Calculated properties

crystal  symmetry  method  maximum shear-mode piezoelectric charge coefficient [pC/N]  k²_max (thickness-shear mode) [%]
Sc4TiO8  No. 8  r²SCAN  6.3  1.5